Crystal & Case & Method & Remark & Result \\
\hline
substitutional Mo on the Ti site 4.2 Å below the Si-terminated C49-TiSi$_2$(021) surface & a < c < b setting & rev-vdW-DF2 & this method missed its lab check on pure metals; the real surface would probably be partly covered by its own adatoms & substitution energy of Mo for Ti relative to bulk Mo and bulk Ti 0.95 eV; energy of segregation from the corresponding site 4.5 Å deep to this site (negative if favorable) -0.09 eV \\
Ti substituting for one Si atom at a depth of 3.4 Å in Si/Ti-terminated TiSi(210) & in the b < c < a setting & RPBE on rescaled rev-vdW-DF2 geometries & the same calculation in rev-vdW-DF2 missed its lab check on pure metals & substitution energy of Ti for Si relative to bulk Ti and bulk Si 2.69 eV; energy of segregation from the corresponding site 5.0 Å deep to this site (negative if favorable) 0.06 eV \\
one In dopant at a first-layer Mo lattice site of the Mo(111) slab & - & r2SCAN+rVV10 on rescaled rev-vdW-DF2 geometries & the same calculation in rev-vdW-DF2 missed its lab check on pure metals & In-on-Mo defect formation energy E$_f$ (chemical potentials: gas-phase InH$_3$ − 3/2 H$_2$ for In, elemental solid for Mo) -3.46 eV; energy of segregation from the corresponding site 5.2 Å deep to this site (negative if favorable) -2.77 eV \\
Pd in place of one Ru atom 4.6 Å below the Ru(10-10) surface & - & RPBE on rescaled rev-vdW-DF2 geometries & the same calculation in rev-vdW-DF2 missed its lab check on pure metals & substitution energy of Pd for Ru relative to bulk Pd and bulk Ru 0.48 eV \\
substitutional Sb replacing one N atom at a depth of 0.8 Å beneath the N-terminated ε-TaN(10-11) surface & Sb moves off-site on relaxation & BEEF-vdW on rescaled rev-vdW-DF2 geometries & the same calculation in rev-vdW-DF2 missed its lab check on pure metals & substitutional formation energy of Sb on the N site, referenced to SbH$_3$(g) − 3/2 H$_2$ for Sb and NH$_3$(g) − 3/2 H$_2$ for N -0.56 eV; energy of segregation from the corresponding site 4.8 Å deep to this site (negative if favorable) -8.82 eV \\
single Sn impurity on a subsurface Ni site 1.7 Å deep in ferromagnetic Ni(100) & - & rev-vdW-DF2 & this method missed its lab check on pure metals & E$_{subst}$(Sn_Ni) relative to α-Sn(s) and ferromagnetic Ni(s) -0.04 eV; energy of segregation from the corresponding site 5.2 Å deep to this site (negative if favorable) 0.09 eV \\
substitutional Ga on the Si site 2.3 Å below the Mo/Si-terminated (110) surface of tetragonal MoSi$_2$ & - & r2SCAN+rVV10 on rescaled rev-vdW-DF2 geometries & the same calculation in rev-vdW-DF2 missed its lab check on pure metals & Ga-on-Si defect formation energy E$_f$ (chemical potentials: gas-phase GaH$_3$ − 3/2 H$_2$ for Ga, elemental solid for Si) -0.85 eV; energy of segregation from the corresponding site 4.5 Å deep to this site (negative if favorable) 0.11 eV \\